First-principles data

Calculations on aluminum monoxycarbide [No. 166] with MACE-MPA-0 (machine-learned potential) yield a lowest optical phonon at the zone centre (negative if imaginary) of 129.8 cm⁻¹.
Calculations on HgZn₄Te₅ [No. 160] with MACE-MPA-0 (machine-learned potential) yield a lowest optical phonon at the zone centre (negative if imaginary) of 22.83 cm⁻¹.
With r²SCAN, we obtain for In₂Al₄N₃As₃ [No. 156] a lowest optical phonon at the zone centre (negative if imaginary) of 30.40 cm⁻¹.
Calculations on NaRbK₂OI₂ [No. 107] with LDA yield a lowest optical phonon at the zone centre (negative if imaginary) of 26.74 cm⁻¹.
With GGA-PBEsol, we obtain for Mg₂SnSiN₄ [No. 121] (P = 2 GPa) a lowest optical phonon at the zone centre (negative if imaginary) of 200.3 cm⁻¹, a mean electronic relative permittivity of 5.390, a long-wavelength refractive index (mean over directions) of 2.322 and a birefringence (extraordinary less ordinary index) of -0.188.
With r²SCAN, we obtain for TlAlPAs [No. 160] a lowest optical phonon at the zone centre (negative if imaginary) of 51.78 cm⁻¹, a mean lattice thermal conductivity at 300 K of 18.49 W/(m K), a lattice thermal conductivity across the c axis at 300 K of 20.93 W/(m K), a lattice thermal conductivity along the c axis at 300 K of 13.60 W/(m K) and a mean lattice thermal conductivity at 300 K with a single isotope of each element of 18.57 W/(m K).
With GGA-PBEsol, we obtain for ScAlN₂ [No. 141] (P = 8 GPa) a lowest optical phonon at the zone centre (negative if imaginary) of 210.8 cm⁻¹.
Calculations on Sc4AsSe3 [Cmmm] (+3% biaxial strain in the (001) plane) with GGA-PBEsol yield a lowest optical phonon at the zone centre (negative if imaginary) of 77.12 cm⁻¹.
Calculations on K2PtCl6-type rubidium hafnium chloride with GGA-PBEsol yield a lowest optical phonon at the zone centre (negative if imaginary) of 13.40 cm⁻¹.
Calculations on BSeCl [No. 38] (+2% [010] uniaxial strain) with rVV10 yield a lowest optical phonon at the zone centre (negative if imaginary) of 62.66 cm⁻¹.
Calculations on RuRh₂Pt [No. 119] (+1% [001] uniaxial strain) with GGA-PBEsol yield a lowest optical phonon at the zone centre (negative if imaginary) of 161.0 cm⁻¹.
With r²SCAN, we obtain for YPd₂Al₃ [No. 191] ((101̄0) biaxial strain, ε = -1.5%) a lowest optical phonon at the zone centre (negative if imaginary) of 129.7 cm⁻¹.
Calculations on PbSnSe₂ [No. 160] with LDA yield a lowest optical phonon at the zone centre (negative if imaginary) of 52.47 cm⁻¹.
Calculations on FeAs2 [Pnnm] with MACE-MPA-0 (machine-learned potential) yield a lowest optical phonon at the zone centre (negative if imaginary) of 115.3 cm⁻¹.
With rVV10, we obtain for Mo₂SSe₂Te [No. 6] (+2% equibiaxial strain in (001), other strain components zero) a lowest optical phonon at the zone centre (negative if imaginary) of 94.62 cm⁻¹.
Calculations on Au₂AgGa [No. 139] (using the Pt₂AgGa cell parameters) with r²SCAN yield a lowest optical phonon at the zone centre (negative if imaginary) of 86.21 cm⁻¹.
Calculations on SrFe₂Sb₂ [No. 164] with r²SCAN (remark: doubtful) yield a lowest optical phonon at the zone centre (negative if imaginary) of 54.32 cm⁻¹.
With r²SCAN, we obtain for high-pressure delta-vanadium pentoxide ([001]–[010] shear strain: +1.5%) a lowest optical phonon at the zone centre (negative if imaginary) of 105.5 cm⁻¹, a mean electronic relative permittivity of 7.925 and a long-wavelength refractive index (mean over directions) of 2.815. In the lab, unstrained V2O5 (Pmmn) shows an electronic permittivity of 4 and a refractive index of 2.42.
Calculations on isoferroplatinum (FePt₃) (+3% [110] uniaxial strain) with GGA-PBEsol (remark: not the ground state) yield a lowest optical phonon at the zone centre (negative if imaginary) of 91.27 cm⁻¹.
Calculations on BaSrTe₂ [No. 166] with optB86b-vdW yield a lowest optical phonon at the zone centre (negative if imaginary) of 81.14 cm⁻¹.
Calculations on Sn₂NbTe₆ [No. 12] with rVV10 yield a lowest optical phonon at the zone centre (negative if imaginary) of -67.04 cm⁻¹.
With GGA-PBEsol, we obtain for HgSc₄As₄Se [No. 160] a lowest optical phonon at the zone centre (negative if imaginary) of 11.68 cm⁻¹, a mean electronic relative permittivity of 9.252 and a long-wavelength refractive index (mean over directions) of 3.042.
With MACE-MPA-0 (machine-learned potential), we obtain for ZnBiO₂I [No. 107] a lowest optical phonon at the zone centre (negative if imaginary) of 33.18 cm⁻¹.
Calculations on Sr₃S₂Se [No. 164] with GGA-PBEsol yield a lowest optical phonon at the zone centre (negative if imaginary) of 84.56 cm⁻¹, a mean electronic relative permittivity of 5.048, a long-wavelength refractive index (mean over directions) of 2.247 and a birefringence (extraordinary less ordinary index) of -0.004.
With PET-OMat-S (machine-learned potential), we obtain for ZrNbAl4 [F-43m] (+0.5% biaxial strain in the (001) plane) a lowest optical phonon at the zone centre (negative if imaginary) of 132.1 cm⁻¹.
Calculations on Nb₃Pd₂ [No. 139] (+3% equibiaxial strain in (001), other strain components zero) with PET-OMat-S (machine-learned potential) yield a lowest optical phonon at the zone centre (negative if imaginary) of 62.23 cm⁻¹.
Calculations on LaH2Br [R-3m] (at 4.5 GPa) with LDA yield a lowest optical phonon at the zone centre (negative if imaginary) of 49.31 cm⁻¹.
With HSE, we obtain for InFeB₂O₆ [No. 148] (-1% [112̄0] uniaxial strain) (remark: not the ground state) a lowest optical phonon at the zone centre (negative if imaginary) of 179.4 cm⁻¹.
Calculations on chalcopyrite copper gallium sulfide ((001) biaxial strain, ε = +0.75%) with r²SCAN yield a lowest optical phonon at the zone centre (negative if imaginary) of 82.86 cm⁻¹.
Calculations on Ta₂Se₃ [No. 11] ((010) biaxial strain, ε = -3%) with PET-OMat-S (machine-learned potential) yield a lowest optical phonon at the zone centre (negative if imaginary) of 70.43 cm⁻¹.
Calculations on CsAgTe [No. 129] with PET-OMAD-S (machine-learned potential) yield a lowest optical phonon at the zone centre (negative if imaginary) of 15.94 cm⁻¹.
Calculations on sulfur [No. 154] with PET-OMat-S+D3(BJ) (machine-learned potential) (remark: doubtful: it relaxed to a cell whose proportions differ from the given one's by over 8%) yield a lowest optical phonon at the zone centre (negative if imaginary) of 29.30 cm⁻¹.